Simulation summary

crystal, symmetry, case, method, remark, result
Pb3S2Se, P21/m, "(010) surface, film thickness 12.0 Å", GAM, -, EA 2.85 eV
CaZnP, C2/m, "(110) surface, film thickness 11.2 Å", DFT (r2SCAN), -, work function φ 3.80 eV
YScO3, Imma, "barium-for-yttrium substitution, 25% Ba doping", AM05, -, net magnetic moment of the simulation cell (spin only) 0.958 μ_B; highest spin magnetic moment among all atomic sites 0.378 μ_B
Pb3Sn3SSe5, P3m1, "neutral native sulfur interstitial, 36-atom supercell", DFT (r2SCAN), -, maximum displacement of a host atom from its unrelaxed position 0.992 angstrom
Rb2CrH5, P4/mmm, -, PBEsol+SOC, not the ground state, theoretical widest DOS gap near the Fermi level EF 0.828 eV; theoretical HOMO-LUMO gap 0.828 eV
KTl2Br3, Immm, "(010) surface, 13.1 Å film", hybrid DFT (HSE06), -, EA 2.04 eV
HfZrC, P3m1, "(11-20) surface, film thickness 6.5 Å", DFT (r2SCAN), -, electronic density of states near the Fermi level (within about 0.2 eV) 0.956 states/eV per atom
AgAu2InSb2, P-4m2, "neutral indium vacancy, 24-atom supercell", hybrid DFT (HSE06), -, electronic density of states near the Fermi level (within about 0.4 eV) 0.315 states/eV per atom